{"formula": "H at an interstitial site near the interface between (001)-oriented silicon and its SiO2 overlayer in model 2", "case": "d = 1.1 Å into Si, interface 1, q = +1: bonded to 2 Si, q = -1: bonded to 1 Si, E_F at VBM of Si, referenced to H2 molecules", "xc": "HISS", "remark": "one site in one model; includes a wider rearrangement of the stack; its depth differs with its charge; not checked against measurements", "formation energy (charge -1) [eV]": 1.89}
{"formula": "Al(iPr-amd)I adsorbed on Al-terminated Ni2Al3(10-11)", "case": "iPr-amd: N,N'-diisopropylacetamidinate", "xc": "rev-vdW-DF2", "remark": "this method missed its lab check; some starts fell apart, so it may be short-lived", "formation energy (against Al(s), CH4(g), NH3(g), HI(g) and H2(g)) [eV]": 2.56}
{"formula": "SiFCH3 adsorbed on Si-terminated Mo5Si3(110)", "xc": "optB88-vdW//rev-vdW-DF2", "remark": "the same calculation in rev-vdW-DF2 missed its lab check", "formation energy (against CH4(g), SiH4(g), HF(g) and H2(g)) [eV]": -1.94}
{"formula": "interstitial O near the interface of amorphous SiO2 on amorphous InGaZnO4 (model 2)", "case": "1.1 Å into the amorphous SiO2 from interface 2, bonded to 1 In + 1 O at charge +1, bonded to 3 In at charge -2, Fermi level at the VBM of amorphous InGaZnO4, against O2 molecules", "xc": "HISS", "remark": "one site in one model; includes a wider rearrangement of the stack; the defect moves or rebonds away from this site; not converged with the cell's size; not checked against measurements", "formation energy (charge -1) [eV]": 4.20}